Simulation summary

When Cu₂SiO₄ (I4₁/amd, tetragonal) is calculated with r²SCAN, the shear modulus is 56 GPa and the Young's modulus is 144 GPa. When Al₃Pd₄Mn (R3̄m, rhombohedral) is calculated with r²SCAN, the shear modulus is 52 GPa and the Young's modulus is 141 GPa.